First-principles data

* monoclinic Al8CoNi2Pt (C2/m, no. 12): HSE06 hybrid DFT (remark: doubtful: the cell and its end members may not have kept one structure) energy of mixing from Al4PtNi and Al4CoNi in the Cmmm structure 21.78 meV/atom